## BN (F-43m), Co on B's site, charge -1, spin 3/2, about Td symmetry, nucleus: B with 4 N at 1.56 to 1.57 Å, 3.61 Å from the atom with the most spin, mean of 6 alike
hybrid DFT (HSE06) results
remark: in a test radical the isotropic part was over 25% off the all-electron value
¹¹B Fermi contact term A_iso: -0.09 MHz
b(¹¹B) (A∥ = a + 2b): 0.52 MHz